With rVV10, we obtain for orthorhombic Ti$_2$HfBa$_3$O$_9$ in Cmm2, orthorhombic (remark: doubtful) a hole mass (harmonic mean over directions) of 1.297 m_e. Calculations on orthorhombic AgNa$_3$S$_2$ in Ibam, orthorhombic with DFT (PBE) yield a hole mass (harmonic mean over directions) of 1.257 m_e. Calculations on trigonal ZnPbNCl in P3m1, trigonal ((0001) in-plane biaxial strain of +1.5%) with TASK yield a hole mass (harmonic mean over directions) of 1.480 m_e. With PBE+D3(BJ), we obtain for monoclinic ordered Ge$_{1.5}$Si$_{1.5}$N$_4$ in Pm, monoclinic a hole mass (harmonic mean over directions) of 1.196 m_e. With DFT (PBEsol), we obtain for monoclinic ordered ZnSe$_{0.75}$Te$_{0.25}$ in Cm, monoclinic a hole mass (harmonic mean over directions) of 0.268 m_e. With rSCAN, we obtain for monoclinic ordered Sn$_{0.75}$Ge$_{0.25}$O$_2$ in P2, monoclinic (uniaxially strained by +2% along [010]) (remark: doubtful) a hole mass (harmonic mean over directions) of 2.693 m_e. With DFT (PBEsol), we obtain for monoclinic ordered Al$_{0.625}$In$_{0.125}$Ga$_{0.25}$Sb$_{0.25}$As$_{0.75}$ in Pm, monoclinic a hole mass (harmonic mean over directions) of 0.287 m_e. With DFT (PBEsol), we obtain for rhombohedral ScGa$_5$N$_6$ in R3, rhombohedral (cell parameters taken from Ga$_5$AlN$_6$) a hole mass (harmonic mean over directions) of 0.674 m_e.